DFT results

| Compound | Symmetry | Method | Remark | ΔHf [eV per atom] |
|---|---|---|---|---|
| Ag8TeSe3 | P1 | PET-OMAD-S+D3(BJ) (machine-learned potential) | doubtful: it relaxed to a cell whose proportions differ from the given one's by over 8% | -0.01 |
| tetragonal scheelite bismuth vanadate | #88 | DFT (LDA) | - | -2.31 |
| tetragonal MgInAlTe₄ | #82 | PET-OMat-S (machine-learned potential) | - | -0.55 |
| orthorhombic Y₂Zr₂PbSb | #74 | optB88-vdW | doubtful: it includes the strain energy of another functional's geometry | -0.64 |